PBEsol ΔSCF on r²SCAN+rVV10 geometries run on α-cristobalite SiO2(101) with 2.4 OSiMe3 and 2.4 OH per nm², surface C atom (bonded to 3 H and Si; 0.8 Å below the surface's top heavy atom; one of 6 alike) (remark: its lab check passed, but had no case like this; one of several forms of this termination) finished: core-level C 1s binding energy (from the vacuum level, calibrated to one measured line) = 288.85 eV